DFT results

When Zn2GeSe4 (I-42m) is calculated with r2SCAN+rVV10, the energy of formation is -0.60 eV/atom.
When neutral V(Ni) in rhombohedral MgNi4O8 (#166) is calculated with r2SCAN+U, the change of the net moment by a vacancy is 0.00 μB.
We ran r2SCAN on Ra2ZrS4 (I4/mmm) and found that its bulk modulus is 58 GPa.
When orthorhombic V13Cr3 (#38) is calculated with r2SCAN, the density is 6.61 g/cm³, the cohesive energy is 4.42 eV/atom and the states at Fermi level is 1.39 per eV per atom.